Relaxed structures from a DFT study of these cases:
- a regular Si-Si bond with added S near the interface of SiO2 on Si(001)
- a regular Si-Si bond near the interface of SiO2 on Si(001)

They can include metastable forms and reference structures, such as a clean host or a free molecule. Learned potentials proposed many of the starting structures, and made any amorphous part.

A periodic cell (H6O86SSi166, charge +1, net moment 1 μB), relaxed in r2SCAN:
259
Lattice="12.1738 0 0 0 12.1738 0 -0.3008 0.1299 29.8115" pbc="T T T"
S 7.654 7.616 0.03
O 1.07 8.343 0
O 3.822 1.375 0.145
Si 9.362 11.251 0.112
Si 7.13 5.532 0.213
Si 2.546 8.987 0.41
O 10.284 9.95 0.404
Si 2.265 0.933 0.488
Si 11.867 7.682 0.647
Si 7.088 10.734 0.641
Si 5.265 1.947 0.684
Si 11.918 3.88 0.744
Si 4.077 5.369 0.699
Si 9.613 3.138 0.921
O 10.016 0.132 1.14
Si 2.345 11.005 1.667
Si 3.484 7.321 1.831
Si 10.92 9.427 1.861
Si 6.086 0.168 1.972
Si 1.107 2.39 1.953
Si 12.107 5.849 1.989
Si 7.268 8.795 1.959
Si 4.68 3.655 2.138
Si 8.364 4.743 2.057
Si 9.719 1.292 2.267
Si 0.515 10.428 3.125
Si 5.378 7.915 3.159
Si 4.169 11.555 3.158
Si 10.201 5.564 3.341
Si 1.746 6.632 3.301
Si 2.846 3.045 3.404
Si 6.558 4.2 3.429
Si 9.119 9.102 3.355
Si 7.817 0.679 3.457
Si 11.598 1.767 3.491
Si 1.098 8.552 4.539
Si 3.521 1.154 4.632
Si 6.006 6.134 4.636
Si 4.787 9.748 4.569
Si 10.848 3.683 4.678
Si 2.347 4.891 4.745
Si 8.439 10.95 4.691
Si -0.045 12.08 4.739
Si 7.18 2.438 4.827
Si 9.643 7.319 4.766
Si 2.943 9.123 5.939
Si 4.199 5.503 6.039
Si 11.512 7.956 6.028
Si 6.587 10.329 6.008
Si 1.76 0.558 6.068
Si 5.314 1.79 6.06
Si 9.05 3.065 6.083
Si 0.491 4.298 6.055
Si 7.794 6.709 6.065
Si 10.261 11.54 6.062
Si 9.659 1.216 7.402
Si 1.118 2.436 7.375
Si 4.77 3.654 7.393
Si 8.42 4.885 7.427
Si 12.086 6.123 7.406
Si 3.558 7.33 7.372
Si 7.192 8.53 7.415
Si 10.863 9.733 7.431
Si 2.365 10.911 7.393
Si 5.975 12.148 7.395
Si 7.814 0.611 8.738
Si 2.938 3.063 8.742
Si 11.478 1.84 8.756
Si 6.589 4.253 8.77
Si 10.257 5.508 8.764
Si 1.745 6.707 8.752
Si 5.373 7.917 8.772
Si 9.027 9.121 8.782
Si 0.526 10.354 8.764
Si 4.163 11.539 8.767
Si 3.548 1.226 10.093
Si 7.221 2.434 10.119
Si 10.882 3.676 10.118
Si 2.358 4.88 10.12
Si 5.972 6.074 10.142
Si 1.11 8.52 10.109
Si 4.775 9.737 10.135
Si 8.423 10.974 10.11
Si -0.082 12.2 10.116
Si 9.621 7.287 10.152
Si 5.378 1.826 11.45
Si 1.732 0.643 11.485
Si 9.047 3.085 11.476
Si 0.552 4.261 11.483
Si 4.155 5.477 11.529
Si 7.797 6.663 11.521
Si 11.465 7.904 11.475
Si 2.934 9.116 11.457
Si 6.6 10.375 11.476
Si 10.251 11.6 11.459
Si 9.668 1.274 12.822
Si -0.049 6.082 12.828
Si 7.175 8.531 12.807
Si 10.821 9.748 12.782
Si 2.318 10.946 12.775
Si 5.981 12.206 12.837
Si 1.171 2.465 12.898
Si 4.797 3.619 12.854
Si 8.428 4.849 12.929
Si 3.517 7.328 12.868
Si 8.979 9.181 14.137
Si 0.489 10.312 14.103
Si 4.123 11.537 14.141
Si 7.818 0.735 14.165
Si 11.479 1.878 14.216
Si 10.337 5.494 14.203
Si 5.355 7.965 14.183
Si 3.04 2.992 14.288
Si 6.561 4.215 14.292
Si 1.724 6.68 14.266
Si 8.355 11.055 15.445
Si -0.111 12.138 15.436
Si 5.958 6.153 15.51
Si 9.711 7.388 15.459
Si 3.578 1.088 15.636
Si 10.9 3.682 15.64
Si 2.501 4.87 15.606
Si 1.04 8.535 15.571
Si 4.751 9.771 15.565
Si 7.141 2.383 15.755
Si 7.926 6.587 16.671
Si 10.263 11.428 16.736
Si 1.766 0.095 16.827
Si 2.812 9.34 16.848
Si 6.418 10.93 16.777
Si 8.871 3.547 16.909
Si 0.665 4.299 16.905
Si 11.245 8.457 16.906
Si 5.527 1.052 17.004
Si 4.289 5.554 17.042
O 8.274 5.059 17.146
O 10.713 9.947 17.275
O 2.307 10.811 17.349
O 0.356 5.778 17.517
H 4.788 4.328 17.734
H 10.017 0.146 17.901
O 7.822 7.625 17.928
O 1.268 0.777 18.218
O 1.02 3.366 18.201
O 3.041 8.402 18.189
O 6.854 10.163 18.173
O 11.375 7.842 18.416
O 9.209 3.111 18.454
Si 4.121 7.283 18.686
Si 11.726 6.323 18.806
Si 6.997 8.684 18.819
O 10.372 5.475 18.974
O 5.51 8.075 18.978
Si 1.583 2.114 19.053
Si 4.611 1.388 19.207
O 3.196 2.225 19.236
Si 9.666 4.169 19.606
O 4.339 12.066 19.816
O 0.502 6.238 20.094
O 5.624 2.188 20.194
O 3.709 6.708 20.178
O 7.796 8.859 20.207
O 0.795 2 20.464
O 10.766 3.441 20.501
O 8.417 4.685 20.465
H 2.169 11.025 20.637
O 6.077 5.759 20.809
O 8.02 1.542 21.062
H 2.394 8.014 21.061
O 8.681 11.209 21.139
Si 3.499 11.437 21.077
O 10.599 0.908 21.179
Si 11.548 2.232 21.197
Si 4.717 6.379 21.429
Si 6.565 2.082 21.505
Si 7.276 4.968 21.545
Si 8.142 9.733 21.52
Si 0.577 6.879 21.571
Si 9.102 0.498 21.66
O 1.659 8.07 21.68
O 4.288 10.167 21.698
O 11.291 7.468 21.926
O 6.732 3.562 22.14
O 3.38 0.408 22.223
O 5.066 7.739 22.216
O 4.075 5.278 22.423
O 9.302 9.06 22.393
O 6.793 9.8 22.404
O 5.897 1.111 22.629
O 0.901 5.65 22.577
Si 5.276 9.289 22.611
O 11.801 2.725 22.72
O 7.759 5.887 22.795
Si 10.463 8.209 23.081
Si 4.383 1.172 23.227
O 3.948 2.723 23.247
O 9.957 4.633 23.209
O 8.995 0.612 23.28
Si 3.915 4.264 23.674
Si 11.019 3.589 23.84
Si 8.96 5.724 23.866
O 11.489 9.099 23.982
Si 1.121 5.359 24.141
O 9.757 7.113 24.066
O 4.981 9.443 24.207
O 11.318 0.306 24.352
O 2.484 4.543 24.365
Si 9.877 1.01 24.565
O 4.316 0.468 24.695
O 10.132 2.594 24.747
O -0.082 4.428 24.712
O 5.028 4.522 24.837
O 1.184 6.762 24.93
O 1.752 12.086 24.854
O 4.818 7.068 25.22
O 8.407 5.236 25.308
Si 5.446 8.538 25.466
O 9.621 9.687 25.534
Si 0.262 12.203 25.471
O 7.084 8.532 25.581
Si 11.237 9.443 25.551
Si 3.11 0.139 25.724
O 9.169 0.544 25.922
Si 4.923 5.653 25.991
O -0.163 10.761 26.105
Si 8.235 9.409 26.309
Si 1.063 7.435 26.39
O 0.307 1.304 26.5
O 11.789 8.197 26.465
O 2.224 8.553 26.547
O 2.909 1.42 26.707
O 7.551 10.817 26.715
O 3.263 11.032 26.696
Si 7.778 5.152 26.781
O 6.291 5.778 26.855
O 4.825 9.036 26.879
O 3.671 5.334 26.962
Si 3.318 9.517 27.246
Si 8.319 12.175 27.153
O 7.568 3.628 27.255
Si 1.529 1.938 27.389
O 1.644 3.565 27.463
O 1.247 6.226 27.477
O 8.81 8.65 27.615
O 7.248 1.084 27.683
Si 2.309 5.02 27.784
O 8.768 5.993 27.797
Si 7.314 2.527 28.409
O 9.312 11.819 28.386
Si 9.097 7.395 28.533
O 1.253 1.264 28.845
O 3.085 9.434 28.851
H -0.187 4.226 29.136
O 10.522 7.388 29.239
H 5.996 10.526 29.24
O 5.923 2.642 29.265
O 8.599 2.647 29.377
O 2.691 5.053 29.368
O 5.23 5.78 29.791

A periodic cell (H6O86SSi166, charge +2), relaxed in r2SCAN:
259
Lattice="12.1738 0 0 0 12.1738 0 -0.3008 0.1299 29.8115" pbc="T T T"
O 5.642 5.723 0.086
Si 9.426 11.372 0.098
O 3.794 1.396 0.176
Si 2.514 8.989 0.364
O 10.319 10.068 0.44
Si 2.236 0.945 0.481
Si 11.834 7.688 0.639
Si 7.125 10.903 0.609
Si 5.235 1.982 0.69
Si 11.908 3.928 0.711
Si 4.109 5.376 0.663
Si 9.559 3.265 0.848
O 10.053 0.314 1.075
Si 6.78 6.29 1.113
Si 2.341 11.005 1.643
Si 3.45 7.316 1.781
Si 1.081 2.418 1.929
Si 7.335 8.982 1.927
Si 10.935 9.456 1.859
Si 6.073 0.233 1.99
Si 12.106 5.868 1.996
Si 4.689 3.691 2.147
Si 8.349 4.835 2.094
Si 9.694 1.412 2.249
Si 5.506 7.765 2.957
Si 0.534 10.427 3.124
Si 4.177 11.523 3.13
Si 1.756 6.631 3.302
Si 2.843 3.045 3.381
Si 10.218 5.549 3.374
Si 9.153 9.127 3.373
Si 7.83 0.694 3.45
Si 11.588 1.804 3.483
Si 6.579 4.169 3.464
Si 1.11 8.552 4.538
Si 4.818 9.709 4.526
Si 3.531 1.143 4.612
Si 10.869 3.689 4.713
Si 2.354 4.882 4.744
Si 6.028 6.104 4.66
Si 8.466 10.971 4.693
Si -0.047 12.096 4.713
Si 9.65 7.32 4.771
Si 7.202 2.418 4.855
Si 2.972 9.104 5.913
Si 1.764 0.564 6.044
Si 4.197 5.508 6.039
Si 11.523 7.961 6.027
Si 6.6 10.316 5.979
Si 5.313 1.785 6.054
Si 9.065 3.071 6.104
Si 0.509 4.305 6.073
Si 7.808 6.715 6.077
Si 10.282 11.556 6.065
Si 9.676 1.221 7.415
Si 1.134 2.433 7.378
Si 4.782 3.655 7.391
Si 8.43 4.888 7.442
Si 12.096 6.132 7.415
Si 3.563 7.331 7.38
Si 7.207 8.538 7.418
Si 10.876 9.74 7.427
Si 2.384 10.916 7.369
Si 5.972 12.14 7.383
Si 7.819 0.603 8.728
Si 2.951 3.061 8.742
Si 11.496 1.841 8.763
Si 6.597 4.252 8.774
Si 10.27 5.51 8.771
Si 1.753 6.711 8.761
Si 5.384 7.918 8.77
Si 9.043 9.126 8.782
Si 0.546 10.351 8.752
Si 4.168 11.535 8.762
Si 3.562 1.226 10.095
Si 7.227 2.428 10.115
Si 10.896 3.676 10.124
Si 2.368 4.879 10.121
Si 5.98 6.076 10.143
Si 1.121 8.524 10.112
Si 4.782 9.736 10.136
Si 8.434 10.976 10.109
Si -0.063 12.198 10.113
Si 9.631 7.291 10.153
Si 1.743 0.643 11.487
Si 5.389 1.823 11.452
Si 9.058 3.079 11.471
Si 0.565 4.26 11.487
Si 4.165 5.475 11.531
Si 7.807 6.664 11.52
Si 11.473 7.907 11.477
Si 2.943 9.116 11.462
Si 6.608 10.38 11.476
Si 10.263 11.603 11.455
Si 9.68 1.273 12.823
Si -0.039 6.082 12.827
Si 7.181 8.533 12.803
Si 10.829 9.752 12.779
Si 2.33 10.948 12.778
Si 5.992 12.207 12.843
Si 1.18 2.464 12.902
Si 4.805 3.617 12.857
Si 8.435 4.845 12.922
Si 3.525 7.325 12.868
Si 8.986 9.187 14.136
Si 0.493 10.316 14.105
Si 4.132 11.539 14.145
Si 7.828 0.738 14.17
Si 11.486 1.88 14.22
Si 10.347 5.488 14.201
Si 5.364 7.967 14.185
Si 3.048 2.99 14.292
Si 6.575 4.212 14.291
Si 1.732 6.675 14.271
Si 9.721 7.387 15.443
Si 8.358 11.055 15.448
Si -0.105 12.141 15.44
Si 5.966 6.15 15.502
Si 3.584 1.087 15.64
Si 10.904 3.683 15.648
Si 2.507 4.865 15.61
Si 1.047 8.534 15.565
Si 4.759 9.772 15.567
Si 7.151 2.385 15.762
Si 7.935 6.593 16.666
Si 10.267 11.431 16.739
Si 1.77 0.097 16.836
Si 6.422 10.934 16.788
Si 8.876 3.552 16.929
Si 0.667 4.302 16.915
Si 11.249 8.457 16.91
Si 2.817 9.339 16.852
Si 5.533 1.059 17.007
Si 4.302 5.55 17.038
O 8.279 5.067 17.139
O 10.719 9.947 17.267
O 2.309 10.809 17.348
O 0.359 5.782 17.522
H 4.802 4.321 17.724
H 10.021 0.146 17.906
O 7.837 7.642 17.908
O 1.268 0.778 18.223
O 1.008 3.364 18.206
O 3.049 8.394 18.183
O 6.859 10.168 18.181
O 11.378 7.844 18.416
O 9.198 3.13 18.478
Si 4.132 7.277 18.681
Si 11.729 6.325 18.814
Si 7.007 8.684 18.818
O 10.372 5.481 18.979
O 5.522 8.066 18.961
Si 1.579 2.117 19.062
Si 4.603 1.396 19.203
O 3.192 2.238 19.226
Si 9.673 4.181 19.633
O 4.323 12.068 19.788
O 0.504 6.245 20.101
O 5.613 2.193 20.191
O 3.725 6.688 20.161
O 7.807 8.84 20.204
O 0.799 2 20.476
O 10.785 3.451 20.509
O 8.446 4.704 20.519
H 2.149 11.029 20.602
O 6.098 5.746 20.838
O 8.007 1.512 21.019
Si 3.482 11.429 21.045
O 10.594 0.902 21.139
H 2.377 8.005 21.089
O 8.7 11.183 21.125
Si 11.544 2.223 21.201
Si 4.722 6.365 21.423
Si 6.565 2.06 21.493
Si 8.138 9.72 21.52
Si 9.101 0.484 21.626
Si 7.285 4.952 21.591
Si 0.562 6.853 21.594
O 4.267 10.144 21.64
O 1.667 8.02 21.738
O 11.276 7.457 21.933
O 6.746 3.529 22.146
O 3.374 0.386 22.203
O 5.061 7.732 22.199
O 4.055 5.267 22.4
O 9.275 9.037 22.417
O 6.771 9.809 22.373
O 5.895 1.079 22.606
O 0.849 5.604 22.585
Si 5.255 9.289 22.574
O 11.763 2.68 22.739
O 7.737 5.841 22.876
Si 10.449 8.191 23.093
O 8.986 0.619 23.242
Si 4.381 1.152 23.202
O 3.957 2.705 23.213
O 9.94 4.602 23.274
Si 3.911 4.244 23.645
Si 11.001 3.542 23.876
Si 8.956 5.704 23.932
O 11.476 9.083 23.99
Si 1.106 5.306 24.143
O 9.752 7.099 24.089
O 4.937 9.457 24.165
O 2.479 4.502 24.34
O 11.27 0.249 24.376
Si 9.835 0.972 24.559
O 4.304 0.456 24.675
O -0.078 4.364 24.738
O 10.118 2.545 24.788
O 5.034 4.518 24.794
O 1.731 12.092 24.826
O 1.167 6.707 24.937
O 4.823 7.07 25.17
O 8.456 5.258 25.412
Si 5.429 8.55 25.412
O 7.066 8.569 25.486
Si 0.249 12.182 25.466
Si 11.247 9.427 25.562
O 9.636 9.704 25.574
Si 3.092 0.129 25.694
O 9.045 0.483 25.865
Si 4.923 5.656 25.94
O -0.133 10.733 26.115
Si 8.244 9.329 26.291
Si 1.061 7.405 26.385
O 0.292 1.288 26.491
O 11.793 8.173 26.471
O 2.228 8.521 26.515
O 2.898 1.403 26.692
O 3.238 11.017 26.662
Si 7.721 5.085 26.828
O 6.266 5.776 26.839
O 4.819 9.033 26.839
O 3.654 5.335 26.887
O 7.594 10.697 26.869
O 7.44 3.541 27.193
Si 3.309 9.502 27.204
Si 8.319 12.117 27.169
Si 1.519 1.926 27.368
O 1.64 3.553 27.446
O 8.804 8.341 27.441
O 1.254 6.214 27.496
O 7.238 0.999 27.746
Si 2.325 5.002 27.741
O 8.64 5.773 28.023
Si 7.254 2.482 28.39
O 9.397 11.866 28.359
Si 9.052 7.242 28.543
O 1.243 1.263 28.833
O 3.065 9.422 28.815
H -0.167 4.282 29.113
H 6.031 10.64 29.229
O 5.877 2.617 29.251
O 8.542 2.716 29.346
O 2.794 5.008 29.307
O 10.466 7.342 29.268
S 7.357 7.985 29.76
O 0.729 8.479 29.786

A periodic cell (H6O86SSi166, charge +2), relaxed in r2SCAN:
259
Lattice="12.1738 0 0 0 12.1738 0 -0.3008 0.1299 29.8115" pbc="T T T"
O 5.645 5.723 0.085
Si 9.428 11.372 0.1
O 3.795 1.395 0.177
Si 2.515 8.986 0.362
O 10.321 10.065 0.44
Si 2.238 0.943 0.482
Si 11.834 7.685 0.638
Si 7.128 10.902 0.611
Si 5.237 1.981 0.691
Si 11.909 3.926 0.711
Si 4.113 5.373 0.664
Si 9.559 3.262 0.848
O 10.056 0.311 1.079
Si 6.782 6.291 1.114
Si 2.343 11.002 1.641
Si 3.452 7.315 1.78
Si 1.083 2.418 1.93
Si 7.336 8.982 1.93
Si 10.937 9.454 1.859
Si 6.075 0.233 1.991
Si 12.108 5.866 1.995
Si 4.692 3.69 2.149
Si 8.351 4.835 2.093
Si 9.696 1.412 2.251
Si 5.507 7.765 2.958
Si 0.537 10.426 3.123
Si 4.179 11.523 3.13
Si 1.758 6.631 3.302
Si 2.845 3.045 3.382
Si 10.22 5.549 3.374
Si 9.155 9.127 3.375
Si 7.833 0.694 3.451
Si 11.59 1.804 3.484
Si 6.582 4.17 3.465
Si 1.113 8.551 4.538
Si 4.82 9.709 4.527
Si 3.533 1.144 4.612
Si 10.871 3.69 4.714
Si 2.357 4.882 4.744
Si 6.03 6.105 4.66
Si 8.468 10.972 4.694
Si -0.044 12.095 4.713
Si 9.653 7.32 4.772
Si 7.205 2.419 4.855
Si 2.975 9.104 5.914
Si 1.767 0.565 6.044
Si 4.2 5.509 6.04
Si 11.526 7.962 6.028
Si 6.602 10.317 5.98
Si 5.316 1.786 6.054
Si 9.067 3.072 6.105
Si 0.512 4.306 6.074
Si 7.811 6.716 6.078
Si 10.285 11.557 6.066
Si 9.679 1.222 7.415
Si 1.137 2.434 7.378
Si 4.785 3.656 7.392
Si 8.433 4.89 7.443
Si -0.075 6.133 7.416
Si 3.566 7.332 7.381
Si 7.209 8.54 7.419
Si 10.879 9.741 7.428
Si 2.387 10.917 7.37
Si 5.974 12.141 7.384
Si 7.822 0.605 8.728
Si 2.955 3.063 8.743
Si 11.5 1.842 8.763
Si 6.6 4.253 8.775
Si 10.273 5.512 8.772
Si 1.756 6.712 8.762
Si 5.388 7.92 8.772
Si 9.045 9.129 8.783
Si 0.549 10.353 8.753
Si 4.171 11.537 8.762
Si 3.565 1.228 10.096
Si 7.231 2.429 10.116
Si 10.9 3.677 10.124
Si 2.372 4.881 10.123
Si 5.983 6.077 10.145
Si 1.124 8.527 10.113
Si 4.786 9.739 10.137
Si 8.437 10.979 10.111
Si -0.06 12.2 10.114
Si 9.634 7.293 10.153
Si 1.746 0.645 11.487
Si 5.392 1.825 11.454
Si 9.062 3.08 11.472
Si 0.568 4.262 11.487
Si 4.17 5.476 11.533
Si 7.811 6.667 11.521
Si 11.476 7.91 11.477
Si 2.946 9.118 11.463
Si 6.612 10.384 11.477
Si 10.266 11.607 11.456
Si 9.684 1.277 12.828
Si -0.036 6.086 12.826
Si 7.185 8.537 12.803
Si 10.832 9.756 12.779
Si 2.335 10.95 12.779
Si 5.996 12.211 12.847
Si 1.183 2.466 12.902
Si 4.809 3.618 12.86
Si 8.441 4.847 12.921
Si 3.529 7.328 12.869
Si 8.989 9.191 14.137
Si 0.497 10.32 14.105
Si 4.136 11.54 14.149
Si 7.832 0.743 14.175
Si 11.491 1.887 14.224
Si 10.351 5.492 14.202
Si 5.369 7.971 14.185
Si 3.049 2.992 14.293
Si 6.583 4.212 14.29
Si 1.735 6.677 14.27
Si 9.724 7.392 15.443
Si -0.101 12.145 15.441
Si 5.972 6.149 15.495
Si 8.36 11.058 15.451
Si 3.587 1.09 15.643
Si 2.509 4.868 15.61
Si 1.051 8.537 15.563
Si 4.762 9.773 15.57
Si 10.911 3.692 15.653
Si 7.159 2.392 15.77
Si 7.937 6.598 16.664
Si 10.27 11.436 16.739
Si 1.774 0.098 16.838
Si 6.424 10.938 16.792
Si 8.887 3.563 16.938
Si 0.673 4.31 16.925
Si 11.253 8.461 16.908
Si 2.819 9.338 16.855
Si 5.537 1.064 17.008
Si 4.306 5.556 17.027
O 8.294 5.079 17.149
O 10.725 9.953 17.265
O 2.311 10.809 17.351
O 0.373 5.787 17.544
H 4.803 4.326 17.713
H 10.025 0.15 17.907
O 7.829 7.651 17.9
O 1.271 0.776 18.229
O 1.009 3.362 18.212
O 3.043 8.394 18.188
O 6.856 10.175 18.188
O 11.386 7.856 18.416
O 9.219 3.147 18.486
Si 4.128 7.27 18.678
Si 11.75 6.345 18.835
Si 6.999 8.686 18.818
O 10.4 5.495 19.021
O 5.514 8.073 18.958
Si 1.579 2.115 19.068
Si 4.607 1.401 19.203
O 3.192 2.236 19.232
Si 9.685 4.191 19.651
O 4.327 12.069 19.785
O 0.545 6.31 20.111
O 3.738 6.626 20.124
O 5.615 2.192 20.196
O 7.806 8.831 20.202
O 0.799 1.996 20.481
O 10.786 3.448 20.531
O 8.45 4.709 20.529
H 2.152 11.035 20.598
O 6.093 5.731 20.855
O 8.006 1.496 21.016
Si 3.49 11.434 21.042
O 10.595 0.892 21.14
O 8.707 11.168 21.125
Si 11.544 2.215 21.211
H 1.979 8.576 21.276
Si 4.701 6.353 21.411
Si 6.57 2.054 21.496
Si 8.131 9.71 21.518
Si 9.101 0.472 21.624
Si 7.286 4.948 21.601
Si 0.582 6.847 21.63
O 4.243 10.133 21.638
O 11.293 7.487 21.914
O 1.781 7.89 21.918
O 3.373 0.385 22.201
O 6.761 3.517 22.155
O 5.059 7.723 22.178
O 4.039 5.261 22.402
O 9.258 9.021 22.426
O 6.754 9.811 22.356
O 5.895 1.071 22.607
O 0.812 5.58 22.604
Si 5.244 9.274 22.561
O 11.764 2.659 22.753
O 7.742 5.834 22.888
Si 10.451 8.189 23.088
O 8.983 0.605 23.24
Si 4.382 1.149 23.203
O 3.957 2.699 23.213
O 9.942 4.583 23.28
Si 3.904 4.239 23.645
Si 10.998 3.522 23.888
Si 8.965 5.693 23.936
O 11.471 9.087 23.99
O 9.777 7.082 24.08
Si 1.094 5.284 24.16
O 4.929 9.444 24.153
O 2.471 4.485 24.344
O 11.262 0.235 24.382
Si 9.826 0.955 24.561
O 4.3 0.448 24.673
O 10.107 2.527 24.796
O -0.084 4.338 24.758
O 5.027 4.511 24.795
O 1.725 12.087 24.824
O 1.158 6.688 24.947
O 4.826 7.062 25.168
O 8.47 5.258 25.422
Si 5.425 8.544 25.403
O 7.062 8.572 25.476
Si 0.244 12.175 25.471
Si 11.244 9.422 25.565
O 9.633 9.699 25.58
Si 3.087 0.124 25.692
O 9.031 0.464 25.862
Si 4.924 5.649 25.939
O -0.134 10.726 26.121
Si 8.24 9.318 26.293
Si 1.058 7.397 26.389
O 0.29 1.284 26.493
O 11.79 8.166 26.471
O 2.224 8.514 26.511
O 2.895 1.398 26.689
O 3.23 11.011 26.66
Si 7.724 5.076 26.832
O 6.269 5.766 26.837
O 4.816 9.031 26.829
O 3.654 5.335 26.888
O 7.593 10.681 26.887
O 7.442 3.531 27.19
Si 3.305 9.495 27.2
Si 8.314 12.105 27.175
Si 1.518 1.923 27.368
O 1.642 3.55 27.446
O 8.795 8.313 27.428
O 1.255 6.211 27.505
Si 2.327 4.998 27.745
O 7.235 0.991 27.751
O 8.637 5.758 28.037
Si 7.254 2.476 28.39
O 9.4 11.866 28.361
Si 9.05 7.231 28.545
O 1.244 1.261 28.833
O 3.065 9.415 28.811
H -0.165 4.281 29.113
H 6.033 10.64 29.231
O 5.877 2.615 29.251
O 8.542 2.712 29.347
O 2.798 5.001 29.309
O 10.465 7.34 29.267
S 7.36 7.986 29.761
O 0.728 8.477 29.785
